Computed values

## orthorhombic ordered CaSe0.25Te0.75 (No. 65)
DFT-PBEsol results
hole conductivity effective mass (directional harmonic mean): 0.329 mₑ
G_VRH: 27.19 GPa
Hill-averaged Young's modulus: 67.33 GPa
ν_H: 0.238
polycrystalline longitudinal sound velocity: 4.269 km/s

## orthorhombic Cd3S2Se (No. 36)
DFT (r2SCAN) results
a-axis length: 12.67 Å
b: 7.310 Å
cell length c: 6.867 Å
density: 5.017 g/cm3
average distance from each atom to its closest neighbor: 2.564 Å

## tetragonal SnRhSr (No. 129)
DFT (r2SCAN) results
cell volume per atom: 25.8 Å3/atom

## orthorhombic Al4YAg (No. 71)
r2SCAN+rVV10 results
mean density of states in a window of roughly ±0.2 eV centred on E_F: 0.385 states/eV per atom

## CdHgZn2Se4 (P-42m)
hybrid DFT (HSE06) results
remark: without LO-TO splitting
highest phonon wavenumber at q = 0 (without LO–TO splitting): 196 cm^-1

## Zr4SiGe (Imma)
PET-OMat-S (machine-learned potential) results
formation energy per atom: -0.67 eV per atom

## tetragonal Ti2YN3 (No. 139), at 1.5 GPa
hybrid DFT (HSE06) results
lowest zone-center optical phonon frequency (negative if imaginary): 180.6 cm^-1

## CaAuZn2Ge (I4mm)
HSE12s results
calculated bandgap energy: 0.00 eV

## Na2HPS4 (P1)
DFT-PBEsol results
formation energy per atom: -0.67 eV per atom

## cubic AlCu2Rh (No. 216)
DFT (r2SCAN) results
mean density of states in a window of roughly ±0.2 eV centred on E_F: 0.407 states/eV per atom
Fermi velocity averaged over the Fermi surface: 6.816 10⁵ m/s

## Na2Pb2S3 (C2/m)
optB88-vdW results
electron band mass: 0.48 mₑ

## L12 Ir3Sc (No. 221)
PET-OMAD-S (machine-learned potential) results
remark: without LO-TO splitting
highest phonon wavenumber at q = 0 (without LO–TO splitting): 270 cm^-1

## tetragonal InB2AlN4 (No. 82)
hybrid DFT (HSE06) results
density: 5.227 g/cm3
average distance from each atom to its closest neighbor: 1.705 Å
a-axis length: 4.278 Å
cell length c: 7.620 Å
average nearest-neighbor distance at the 4-coordinate B site: 1.614 Å

## tetragonal BeCdZnMgSe4 (No. 82)
DFT (r2SCAN) results
remark: without LO-TO splitting
highest phonon wavenumber at q = 0 (without LO–TO splitting): 463 cm^-1

## Ag3SO4F (P-43m)
DFT-PBEsol results
static dielectric constant: 10.1

## monoclinic Pb2Si2CGe3 (No. 8)
PET-OMAD-S (machine-learned potential) results
G_VRH: 28.98 GPa
Hill-averaged Young's modulus: 75.15 GPa
largest normal-mode wavenumber at the simulation cell's Brillouin-zone center: 681.6 cm^-1
ν_H: 0.296
polycrystalline longitudinal sound velocity: 3.950 km/s
transverse elastic wave velocity in the polycrystal: 2.124 km/s